First-principles data

We ran HSE06 on YNi2Si2 [I4/mmm] (remark: not checked against measurements) and found that its Fermi surface area summed over both spins is 29.9 Å⁻², its mean Fermi velocity is 7.14 ×10⁵ m/s and its density of states at the Fermi level is 0.471 states/(eV atom).
When D022 NbPd3 is calculated with PBEsol (remark: not checked against measurements), the Fermi surface area summed over both spins is 23.2 Å⁻², the mean Fermi velocity is 5.37 ×10⁵ m/s and the density of states at the Fermi level is 0.467 states/(eV atom).